First-principles data

[hybrid DFT (HSE06)] α-Al2O3, Zr–Ca complex (Zr_Al–Ca_Al), charge -1, spin 1/2, about C3 symmetry, nucleus: Ca with 6 O at 2.09 to 2.29 Å, part of the defect, 2.84 Å from the atom with the most spin (remark: the isotropic part lacks core polarization): principal ⁴³Ca hyperfine value (smallest in size) = -2.02 MHz, principal ⁴³Ca hyperfine value (middle in size) = -2.02 MHz, principal ⁴³Ca hyperfine value (largest in size) = -4.08 MHz